Computed values

## tetragonal rutile SnO2, In_Sn, charge +1, spin 1, about C2v symmetry, nucleus: Sn with 6 O at 2.05 to 2.08 Å, 3.64 Å from the atom with the most spin, mean of 4 alike
PBEsol on HSE06 geometries results
remark: not a gapped ground state in this method; the isotropic part lacks core polarization
isotropic ¹¹⁹Sn hyperfine coupling a: 18.4 MHz
axial ¹¹⁹Sn hyperfine coupling b (A∥ = a + 2b): -0.43 MHz

## m-HfO2, (Sn_Hf–La_Hf) defect complex, charge 0, spin 1/2, about C1 symmetry, nucleus: Sn with 6 O at 2.00 to 2.13 Å, part of the defect, 2.79 Å from the atom with the most spin
r2SCAN on HSE06 geometries results
remark: the isotropic part lacks core polarization
isotropic ¹¹⁹Sn hyperfine coupling a: 72.2 MHz
axial ¹¹⁹Sn hyperfine coupling b (A∥ = a + 2b): 3.54 MHz